| crystal | symmetry | system | theory | remark | result |
|---|---|---|---|---|---|
| aqueous oxidation of the Si-Si bond of Si(OH)3-SiH2CH3 (a cluster model of carbon-doped silicon) by peracetic acid | - | 3 further explicit waters, etchant at 1 mol/L, multistep oxidation | LC-ωPBE-D3(BJ)/SMD//B3LYP-D4 | this method missed its lab check; the change with temperature is unreliable | log10 of the Eyring rate per bond in s⁻¹ (80 °C, 1 mol/L of etchant) -2.2 |
| the reaction CH2N* → HCN* + H* on Al-terminated θ-CuAl2(001) precovered with 8.2 N per nm² | - | 1.46 nm² cell | harmonic transition-state theory on rev-vdW-DF2 | this method missed its lab check on clean surfaces' barriers; the surface itself rearranges; the layer rearranges into a higher form than its reference, and a lower one may exist; the layer has a lower arrangement that the search missed; the search may have missed a lower arrangement of the layer; may include a further rebuilding of the surface | log10 of the forward rate constant in s⁻¹ (200 °C) 3.3; log10 of the forward rate constant in s⁻¹ (300 °C) 5.0; log10 of the forward rate constant in s⁻¹ (400 °C) 6.2 |
| molybdenite (MoS₂) | P6₃/mmc, #194 | Br on the S site | HSE | this method missed its lab check | lowest stable charge 0.00 e |
| monoclinic HfO₂ | - | complex of Lu on the Hf site and Nb on the Hf site, in its lowest form at each charge | HSE | not checked against measurements | relaxation volume (charge +1, Fermi level at the valence band top) 1.7 Å³; relaxation volume (charge +1, Fermi level at the conduction band bottom) 1.7 Å³ |
| ZrO₂(1̄11) (monoclinic, hydroxylated, bridging OH at 4.5 nm⁻²) | - | O atom (bonded to S, and to Zr of the surface) of intact adsorbed MeSO3H, coverage 0.75 per nm² | r2SCAN ΔSCF on r2SCAN+rVV10 geometries | its lab check passed, but had no case like this; at best metastable, as a reacted form is lower; a bond of the surface opens | core-level O 1s binding energy (from the vacuum level of the adsorbate-free surface, calibrated to one measured line) 537.14 eV; core-level O 1s binding-energy shift (relative to the substrate's own line) 2.48 eV; initial-state part of the O 1s shift (relative to the substrate's own line) 1.14 eV; final-state (screening) part of the O 1s shift (relative to the substrate's own line) 1.34 eV |
| a-Ga-Zn-O (cation ratio Ga:Zn = 1:2) | - | O atom (bonded to 1 Ga and 3 Zn; 3.14 Å from the defect) at an O vacancy holding one H (charge +1; as H on metal; the missing O was bonded to 1 Ga and 3 Zn; nearest metals Ga at 1.9 Å, Zn at 2.0 Å, Zn at 2.5 Å, Zn at 2.6 Å and Zn at 3.5 Å) | r²SCAN | such values missed their lab check; a learned potential made the glass | quadrupole coupling C_Q of ¹⁷O -3.40 MHz; field-gradient asymmetry η 0.45 |
| tetragonal HfSiO₄ | I4₁/amd, #141 | complex of F on the O site and Ti on the Hf site, charge -1, spin 1, about Cs symmetry, nucleus: Ti with 7 O at 2.11 to 2.36 Å, part of the defect and with the most spin | r2SCAN on HSE06 geometries | transition-metal guests' couplings missed their lab check; much of the isotropic part may be the PAW potential's error; the orbital term is left out, and may be large; in a test radical the isotropic part was over 25% off the all-electron value | isotropic ⁴⁷Ti hyperfine coupling a 22.2 MHz |
| SiH2I2 adsorbed on Si-terminated TaSi2(10-12) precovered with 7.9 CH3O per nm² | - | 1.53 nm² cell | optB88-vdW//rev-vdW-DF2 | the same calculation in rev-vdW-DF2 missed its lab check on clean surfaces; the surface itself rearranges; the layer rearranges into a lower form than its reference; an adsorbed state may be short-lived; it may split as it lands; the layer has a lower arrangement that the search missed; the search may have missed a lower arrangement of the layer; may include a further rebuilding of the surface | adsorption energy (negative if bound) -0.55 eV |
| am-In₂O₃ | - | O atom (neighbours In at 2.12 Å (which has 6 O), In at 2.15 Å (6 O), In at 2.21 Å (6 O)), defect-free, quenched sample 5, 1 eV broadening, energy scale calibrated to ZnO's measured peak | r2SCAN with a full core hole | such values missed their lab check; a learned potential made the glass | onset of the O K-edge absorption (where the cross-section reaches 0.25 Mb) 531.40 eV; centroid of the O K-edge absorption (over 528 to 548 eV) 537.84 eV; peak energy of the O K-edge absorption (1st of 2 peaks) 533.3 eV; peak energy of the O K-edge absorption (2nd of 2 peaks) 537.4 eV |
| thermal ALD of NiSi on Ni/Si-terminated NiSi(010) (axes b < a < c) from NiCl₂, then SiH₃N(CH₃)₂ | - | doses: 10 Pa for 2 s then 100 Pa for 10 s, with 5 s purges | a mean-field microkinetic model on RPBE//rev-vdW-DF2 (worse than guessing on published processes) | this model missed its lab check; growth may be false or begin too cold, as the functionals may put it too far downhill; growth from the precursor alone may be false; some by-products' volatility is assumed; saturation is unsure, as dense layers rebuild the surface; self-limited growth; the amount may depend on the film's assumed reach | net Ni growth per cycle (100 °C) 13 atoms/nm²; net Si growth per cycle (100 °C) 12 atoms/nm² |
| Ge(111), with one H on each top Ge atom | - | etch step (*Ge)SiH3 + HF(g) → *GeH + SiH3F(g) (HF breaking the last Si-Ge back bond), 1.25 nm² cell | r2SCAN+rVV10 | - | zero-point correction to the activation barrier (from the adsorbed state) -0.10 eV; zero-point correction to the transition-state energy (relative to the separated reactants) -0.05 eV; zero-point correction to the adsorption energy before reaction 0.05 eV; zero-point correction to the reaction energy (from the separated reactants to the separated products) 0.02 eV |
| hexagonal ZrB₂ | P6/mmm, #191 | Sb on the B site | RPBE on r2SCAN geometries | not checked against measurements; may not be converged with the cell's size | solution energy (against bulk Sb and bulk B) 7.47 eV |
| O-covered Pt(111) (0.25 ML, fcc sites, 2×2) | - | Cl atom (bonded to Pt of the surface) of reacted SiMe3Cl (split into C3H9Si (on O) and Cl (on Pt)), coverage 0.94 per nm² | RPBE ΔSCF on r2SCAN+rVV10 geometries | not checked against measurements; other products may be lower | core-level Cl 2p3/2 binding-energy shift (relative to Cl bonded to Si in gaseous SiMe3Cl, after adding the adsorbate-free surface's work function) -2.80 eV |
| F on O's site in amorphous InGaZnO4 | - | mean over sites | r²SCAN | a learned potential made the glass; not checked against measurements; a lower hop is often missed; one hop doesn't show how mobile it is; the sites that gave a value needn't be typical | lowest single-hop barrier (charge +1, F moves to another place) 1.79 eV |
| CuCl (110) | - | reaction Cu* + Cl* + H2(g) → CuH* + HCl(g) at a top Cu atom (originally bonded to 3 Cl), 1.60 nm² cell | rev-vdW-DF2//r2SCAN+rVV10 | not checked against measurements; the whole slab distorted, so it may not be the real surface | reaction energy of the ligand's uptake 0.44 eV |
| In-site-doped In₂O₃ (Ia-3) with [Sb]/([Sb] + [In]) = 3.12% (9.5×10²⁰ cm⁻³) | - | periodic array of neutral dopants, site beside 6 O, at the undoped r2SCAN lattice, site symmetry -3, no spin-orbit coupling | HSE06 on r2SCAN geometries | not checked against measurements; another form is close in energy, and other methods may prefer it | Fermi level above the conduction band edge (undoped host with as many electrons in jellium) 1.783 eV |
| tetragonal ordered AlSb₀.₅As₀.₅ | P4̄m2, #115 | Se on the As site, an ordered alloy | r2SCAN+rVV10 | - | Bader charge of the Se atom (defect charge +1) -1.57 e |
| the reaction SiH3SiH2* → SiH3* + SiH2* on Si-terminated HfSi(210) (axes b < c < a) | - | - | RPBE//rev-vdW-DF2 | not checked against measurements; an adsorbate has partly split | reaction energy (each species adsorbed separately) 0.24 eV |
| the transition state of the gas-phase oxidative addition Ir(acac)(cod) + N2H4 → Ir(acac)(NH2)2(cod) | - | singlet path; acac: acetylacetonate, cod: 1,5-cyclooctadiene | ωB97X-D3(BJ) | spin-contaminated | magnitude of the imaginary frequency 773 cm-1; total Hirshfeld charge on the first reactant's atoms -0.11 e; magnitude of the net spin population on the first reactant's atoms 0.34 |
| a-In-Ga-O (cation ratio In:Ga = 2:1) | - | O vacancy (charge +1; the missing O was bonded to 2 In and 1 Ga; nearest metals Ga at 1.8 Å, In at 2.1 Å, In at 2.3 Å, In at 3.2 Å and Ga at 3.3 Å) | r²SCAN | not checked against measurements; a learned potential made the glass; the structure isn't a minimum in HSE06; it may ionize in a larger cell; this form is never the stable one in HSE06 | standard deviation of the whole ESR pattern from In, Ga and H hyperfine splittings 102.1 mT; standard deviation of the whole ESR pattern from In, Ga and H hyperfine splittings (without the nucleus that adds most) 71.1 mT; participation ratio of the spin (as a share of a cell of about 180 atoms) 0.069 |
| a-In-Ga-O (cation ratio In:Ga = 1:5) | - | Ga atom (bonded to 4 O; 2.25 Å from the defect) at interstitial H (charge +1; as a hydroxyl; nearest metals Ga at 2.3 Å, Ga at 2.5 Å, Ga at 2.5 Å, Ga at 2.7 Å and Ga at 3.2 Å) | HSE06 on r2SCAN geometries | such values missed their lab check; a learned potential made the glass | quadrupole coupling C_Q of ⁷¹Ga -23.9 MHz |
| an O vacancy near the interface of orthorhombic Hf0.5Zr0.5O2(100) on amorphous Al2O3 | - | 4.2 Å into the amorphous Al2O3 from interface 1, at a site bonded to 3 Al | HSE | one site in one model; a metastable level; not converged with the cell's size; a lower structure may be missing; this method missed its lab check | transition level above valence band of orthorhombic Hf0.5Zr0.5O2 (+2/+1) 3.83 eV; transition level below conduction band of orthorhombic Hf0.5Zr0.5O2 (+2/+1) 1.73 eV; transition level above valence band of amorphous Al2O3 (+2/+1) 3.35 eV; transition level below conduction band of amorphous Al2O3 (+2/+1) 2.09 eV |
| monoclinic Ga₂O₃ | - | complex of C on the O site and Li on the Ga site, charge +1, spin 1/2, on the Ga site with 6 O at a mean 2.00 Å and the O site with 4 Ga at a mean 2.01 Å, about Cs symmetry, nucleus: O with 3 Ga at 1.83 to 1.88 Å, 2.62 Å from the atom with the most spin | HSE | this charge is never the stable one | net p spin on the atom (in its PAW sphere) 0.028 electrons |
| interstitial O near the interface of amorphous SiO2 on amorphous InGaZnO4 | - | 1.2 Å into the amorphous InGaZnO4 from interface 1, bonded to 1 In + 1 O at charge +2, bonded to 2 Ga + 1 In at charge -2 | TASK | one site in one model; the glass itself may hold the carrier; the defect moves or rebonds away from this site; the same calculation in HSE06 missed its lab check | transition level above valence band of amorphous InGaZnO4 (+1/0) 0.47 eV |